Simulation summary

## GaN(0001) with three F for every four top Ga atoms, after adsorption of 5.7 HF per nm², 1.05 nm² surface cell
r2SCAN+rVV10 results
remark: a rebuilt layer, which a real surface needn't reach; from a provisional projection; the polar slab has an unscreened field
mean ICOHP in the starting surface of the fluorine–gallium back bonds that remain intact, surface F subsequently bonded to 1 added H: -4.29 eV
final-state average ICOHP of the unbroken back bonds to Ga of surface F atoms having 1 added H neighbors: -4.53 eV